rev-vdW-DF2//r2SCAN+rVV10 run on Cl-terminated Si(110), reaction SiCl2(g) + Cl* → SiCl3* (insertion in a surface bond) at a surface Si atom, 1.25 nm² simulation cell (remark: not checked against measurements; includes the strain of a crowded layer) finished: adsorption energy prior to reaction, negative for binding = -0.33 eV, ΔE_rxn from the separated reactants to the product = -0.77 eV
rev-vdW-DF2 run on surface-bound AlCl on the (321) facet of molybdenum, periodic surface cell of 1.11 square nanometres finished: eΦ at an adsorbate coverage of 3.6 per nm² = 4.43 eV, q_Bader per adsorbate (average, 3.6 nm⁻²) = 0.08 e, eΦ at an adsorbate coverage of 5.4 per nm² = 5.26 eV, q_Bader per adsorbate (average, 5.4 nm⁻²) = 0.18 e
harmonic transition-state theory on r2SCAN+rVV10//rev-vdW-DF2 run on CHCHCHCHCH* + O* -> CHCHCHCCH* + OH* on Cu (111) (remark: the same calculation in rev-vdW-DF2 missed its lab check on barriers) finished: log10 k_fwd (s⁻¹ per site, unit coverages) at 200 °C = -0.4, log10 k_fwd (s⁻¹ per site, unit coverages) at 300 °C = 2.0, log10 k_fwd (s⁻¹ per site, unit coverages) at 400 °C = 3.8, log10 of the reverse rate constant in s⁻¹ at 300 °C, per site at unit coverages = 0.1
HSE06-D3//r2SCAN+rVV10 run on SiPh(OMe)3 adsorbed on α-cristobalite SiO2(101) with 4.9 single silanols per nm², coverage 0.61 per nm², intact (remark: the same calculation in r2SCAN+rVV10 missed its lab check) finished: ΔE_ads (negative means binding) = -1.16 eV